DFT results

Q: What does HSE give for a Mg–F defect pair (Mg_Si–F_i) in low quartz (silica) (charge -2, spin 1/2, about C1 symmetry, nucleus: Si with 4 O at 1.64 to 1.69 Å and 1 F at 1.77 Å, 1.67 Å from the atom with the most spin) (remark: the isotropic part lacks core polarization)?
A: The Fermi-contact hyperfine coupling a for silicon-29 is 35.9 MHz and the axial component b of the ²⁹Si hyperfine tensor (A∥ = a + 2b) is -0.97 MHz.

Q: What does r2SCAN+rVV10//rev-vdW-DF2 give for WO2(C2H5)Cl(ads) → WO2(C2H4)Cl(ads) + H(ads) on the W(110) surface (remark: this method puts whole depositions too far uphill)?
A: The ΔE of reaction with adsorbates at infinite separation is -1.17 eV.

Q: What does HSE give for a Pd dopant on a B site (PdB) in h-boron nitride in P6_3/mmc (chemical potentials referenced to the elemental phases) (remark: a hybrid suits this metal reservoir poorly; not checked against measurements)?
A: The defect formation energy with EF halfway between the VBM and CBM is 8.76 eV, the lowest-formation-energy charge state at midgap is 0.00 e, the defect formation energy at the valence band maximum (q = +1) is 7.39 eV, the defect formation energy at the valence band maximum (q = 0) is 8.76 eV, the defect formation energy at the valence band maximum (q = -1) is 11.66 eV and the defect formation energy at the valence band maximum (q = -2) is 15.92 eV.

Q: What does rev-vdW-DF2//r2SCAN+rVV10 give for the etch step (*N)SiF3 + PF5(g) → *N(PF4) + SiF4(g) (PF5 breaking the last Si-N back bond; once the site has reacted with 2 HF; the site also has a dative bond) on β-Si3N4 (0001) slab with 6.0 surface NH2 and 6.0 surface NH per square nanometer (periodic surface cell, 1.50 nm² in area) (remark: not checked against measurements; other bonds change too; the reference surface relaxed to a lower form)?
A: The reaction energy at infinite separation of both reactants and products is -0.10 eV.